- ScNiLaS$_{3}$ in P2$_{1}$/m: HSE06 hybrid DFT calculated band gap 0.0 eV